First-principles data

compound & space group & system & theory & remark & result \\
\hline
gaseous ScCl3(C2H4) & - & name: trichloro(ethylene)scandium & B2GP-PLYP-D3(BJ)//ωB97X-D3(BJ) & not checked against measurements & vertical ionisation energy (VIE) 10.99 eV; adiabatic ionization energy (rearranged cation) 10.28 eV; VEA 0.97 eV; adiabatic electron affinity (AEA) 1.87 eV; vertical detachment energy (VDE) of the anion 2.65 eV \\
pair of neutral Cs atoms in vacuum & - & lowest electronic state found, relative to the separated-atom limit & scalar-relativistic LDA & not checked against measurements & potential energy of interaction with the atoms 2.4 Å apart 4.162 eV; potential energy of interaction with the atoms 2.6 Å apart 2.155 eV; potential energy of interaction with the atoms 2.8 Å apart 1.076 eV; potential energy of interaction with the atoms 3 Å apart 0.478 eV; potential energy of interaction with the atoms 3.25 Å apart 0.050 eV; potential energy of interaction with the atoms 3.5 Å apart -0.216 eV \\
cubic In$_2$O$_3$ & - & Ga–vacancy complex (Ga$_{\mathrm{In}}$–V$_{\mathrm{O}}$), charge +2, on the In site with 6 O at 2.13 to 2.23 Å, atom: In with 5 O at 2.10 to 2.16 Å, 2.4 Å from the defect & PBEsol ΔSCF on r2SCAN geometries & such values missed their lab check, which had only other elements & ΔE$_B$(In 3d) relative to the same site in the perfect lattice 1.07 eV; In 3d binding energy minus its site-averaged value in the defect-free lattice 1.03 eV \\
SiH$_3$F/t-MoSi$_2$(112) (Si-terminated) & - & - & rev-vdW-DF2 & - & d(F–Si) in the adsorbate 1.61 Å; maximum Si-H bond length within the adsorbate 1.50 Å \\
bare Rh(111) slab & - & C atom (bonded to 3 H and N; one of 6 alike) of intact adsorbed SiH(NMe2)3, areal coverage of 1.01 per square nanometer & r2SCAN on r2SCAN+rVV10 geometries & partly dissociated, with a bond stretched by over 18%; at best metastable, as a reacted form is lower & ground-state partial charge on C from Bader analysis 0.28 e; final-state Bader charge of C, including the core-hole charge -0.79 e; screening electrons gained by the adsorbate with the core hole (Bader count, which overstates charge transfer) 0.57; spread of the C 1s initial-state shifts across like atoms (highest minus lowest) 0.38 eV \\
SiC & P6$_3$mc, No. 186 & struck Si lattice atom, 4H polytype, single trajectory of a 24.8 eV PKA on one of the inequivalent sites, coordinated by 4 C, 192-atom supercell at 0 K, recoil direction about 3° from [10$\bar{1}$0] and 17° from the direction to a bonded neighbor, impact parameter 0.5 Å with the C atom 1.8 Å ahead & r2SCAN molecular dynamics & - & distance between the recoiling atom and its original site 3.45 fs into the recoil 0.44 Å; distance between the recoiling atom and its original site 5.19 fs into the recoil 0.64 Å; distance between the recoiling atom and its original site 8.02 fs into the recoil 0.88 Å; distance between the recoiling atom and its original site 10.78 fs into the recoil 1.04 Å; distance between the recoiling atom and its original site 16.79 fs into the recoil 1.27 Å; distance between the recoiling atom and its original site 24.45 fs into the recoil 1.46 Å \\
amorphous Si$_3$N$_4$ surface with 4.3 NH$_2$ and 4.3 NH groups per nm² after MoOF$_4$ reacts with N-H* to form N-MoOF$_3$* and release HF & - & reaction MoOF3* + H2 → MoHOF2* + HF, 1.16 nm² periodic slab, gas held at 10 Pa & transition-state theory on r2SCAN+rVV10 & not checked against measurements; an unconfirmed saddle; its edge-sharing tetrahedra may be unusually reactive; one patch of a glass that a learned potential made; the slab has a lower form; with estimated vibrations & Arrhenius activation energy at 250 °C, relative to the adsorbed state 1.57 eV; log10 of the prefactor of the reaction from the adsorbed state in s⁻¹ at 250 °C 11.9; log10 of the rate constant from the adsorbed state in s⁻¹ at 250 °C -3.2; log10(k_−1/s⁻¹) for the reverse step at 250 °C 7.3; log10 of the reaction probability per surface collision at 250 °C -16.3 \\
gaseous NF2⁻ & - & anion of: nitrogen difluoride & ωB97M-V//ωB97X-D3(BJ) & - & GS spin multiplicity 1 \\
Ru & P6$_3$/mmc, No. 194 & F$_{\mathrm{i}}$ diffusion, along [001], the fastest diffusion direction & RPBE + harmonic transition-state theory on rescaled r2SCAN geometries and vibrations & not checked against measurements; most of the impurity would be trapped at vacancies, so a measured diffusivity would be lower; reaching this path from the most stable site may cost more & log10 of the diffusion coefficient in m²/s at 100 °C -12.9; log10 of the diffusion coefficient in m²/s at 400 °C -10.1; log10 of the diffusion coefficient in m²/s at 800 °C -8.8; activation energy for diffusion from the Arrhenius slope at 400 °C 0.46 eV; log10 of the diffusion pre-exponential factor D$_0$ (m²/s) at 400 °C -6.7 \\
gas-phase reaction SiMe3(NHiPr) → SiHMe3 + HN=CMe2 & - & - & transition-state theory on CCSD(T)//PBE0-D3(BJ) & not checked against measurements & log10(k∞/s⁻¹) at 200 °C -22.9; log10(k∞/s⁻¹) at 300 °C -16.7; log10(k∞/s⁻¹) at 400 °C -12.3 \\
dipolar dissociation (DD) channel e + Zr(SiCl$_3$)Cl$_3$ → Cl⁻ + [Zr(SiCl$_3$)Cl$_2$]⁺ + e (gas phase, rearranged cation) & - & - & ωB97M-V//ωB97X-D3(BJ) & not checked against measurements & thermochemical reaction threshold ΔE(0 K) 7.85 eV \\
nitrided SiO$_2$/Si(110) & - & N atom (bonded to 3 Si at 1.69 to 1.78 Å; 0.0 Å from the defect's centre; 0.2 Å into the Si from the interface) at an N dangling bond (backed by two Si) (charge +1; 0.2 Å into the Si from the interface) in a stack & HSE06 ΔSCF & atoms' shifts narrowly missed their lab check; one small model of the interface; the defect has rebonded away from its first site & Si-VBM-referenced N 1s binding energy E$_b$ with single-line calibration to experiment 397.59 eV \\
amorphous SiO2 with 1.4 free OH per nm² & - & etch step (*O)2SiF2 + HF(g) → (*O)SiF3 + *OH (HF breaking the Si-O back bond; once the site has reacted with 1 HF), at the Si that starts bonded to F at 1.58, F at 1.58, O at 1.59 and O at 1.60 Å, whose 1.60 Å bond breaks, 1.45 nm² cell & RPBE//r2SCAN+rVV10 & r2SCAN+rVV10 missed its lab check on barriers; one patch of a glass that a learned potential made; one site of one small amorphous model; the surface is metastable, as it has a lower form & activation energy E$_a$ with respect to the adsorbed reactant state 0.84 eV; TS energy relative to isolated reactants 0.85 eV; backward barrier 0.96 eV \\
hydroxylated monoclinic ZrO2(-111), with 4.5 bridging OH per nm² & - & reaction SiMe2(NMe2)2 → SiMe2(NMe2)* + NMe2* (SiMe2(NMe2)2 = bis(dimethylamino)dimethylsilane), 1.33 nm² cell & ωB97M-V//r2SCAN+rVV10 & not checked against measurements & reaction energy before product desorption, relative to the separated reactants, with the surface annealed -1.32 eV \\
MgO & - & S on the O site (S$_{\mathrm{O}}$), net magnetization 1 μB (q = +1), 0 μB (q = 0) & r2SCAN & from an extrapolated curve; such values missed their lab check & reorganization energy in charge state +1, from the optimized geometry of charge state 0 0.66 eV; Huang–Rhys factor S for relaxation in charge state +1 from the geometry of charge state 0 9.8 \\
monoclinic HfO$_2$ & P2$_1$/c, No. 14 & C–H complex (C$_{\mathrm{O}}$–H$_{\mathrm{i}}$), charge state +1, at the O site coordinated by 3 Hf at 2.04–2.14 Å & r2SCAN & - & Bader charge on a single O atom at 3.3 Å from the defect centre -1.30 e; Bader charge on a single Hf atom at 3.6 Å from the defect centre 2.65 e; Bader charge on a single O atom at 4.2 Å from the defect centre -1.35 e; Bader charge on a single O atom at 4.7 Å from the defect centre -1.34 e; Bader charge on a single O atom at 5.0 Å from the defect centre -1.34 e \\